Simulation summary

Calculations on MnOTe (space group Imm2) (+1% biaxial strain in the (001) plane) with DFT-PBEsol yield a density of states N(E) averaged over approximately EF ± 0.4 eV of 0.458 states/eV per atom, a largest local magnetic moment (spin contribution) of 2.863 μB, an E_strained − E_unstrained of 0.797 meV/atom and a mean in-plane stress σ∥ (positive = tensile) of 0.749 GPa.
Calculations on orthorhombic Mo₃C₂ (space group Pnma) with DFT-r2SCAN yield a density of states N(E) averaged over approximately EF ± 0.4 eV of 0.430 states/eV per atom.
With WC, we obtain for monoclinic Sb₄P₃I₃ (space group Pm) (under 4 GPa) a density of states N(E) averaged over approximately EF ± 0.4 eV of 0.274 states/eV per atom.
With DFT-PBEsol, we obtain for Cu8SbAs3 (space group Amm2) (+0.5% biaxial strain in the (010) plane) a density of states N(E) averaged over approximately EF ± 0.4 eV of 0.314 states/eV per atom.
Calculations on orthorhombic MoNbTe₄ (space group Pmma) (under 2 GPa) with rVV10 (remark: doubtful) yield a density of states N(E) averaged over approximately EF ± 0.4 eV of 0.529 states/eV per atom.
Calculations on Mo₅B₂Si T2 phase (under 10 GPa) with DFT-PBEsol yield a density of states N(E) averaged over approximately EF ± 0.4 eV of 0.596 states/eV per atom.
With DFT-PBE, we obtain for orthorhombic AuLaCaSi₃ (space group Amm2) ((001) plane strained biaxially by -0.75%) (remark: doubtful) a density of states N(E) averaged over approximately EF ± 0.4 eV of 0.409 states/eV per atom.
Calculations on tetragonal Cu₆Ca₂P₅ (space group I4/mmm) with AM05 yield a density of states N(E) averaged over approximately EF ± 0.4 eV of 0.207 states/eV per atom.